DFT results

Calculations on LiLuCuAl in F-43m with r2SCAN yield a N(E_F) of 0.11 per eV per atom.
Calculations on MgIr4Zn8 in I4/mmm with r2SCAN yield a N(E_F) of 0.29 per eV per atom.
Calculations on La8PtP3Te4 in R-3m with r²SCAN+rVV10 yield a N(E_F) of 0.43 per eV per atom.
Calculations on CaAgO2 in Pmma with r2SCAN yield a N(E_F) of 0.22 per eV per atom.
Calculations on Sm2Pt3Ge5 in Ibam with r2SCAN yield a N(E_F) of 0.25 per eV per atom.
With r²SCAN+rVV10, we obtain for Sn2Te3 in Pnma a N(E_F) of 0.10 per eV per atom.
With r2SCAN, we obtain for V4Ga2C in Fd-3m a N(E_F) of 0.36 per eV per atom.
Calculations on Y4GaGeTe2 in P2/m with r²SCAN+rVV10 yield a N(E_F) of 0.51 per eV per atom.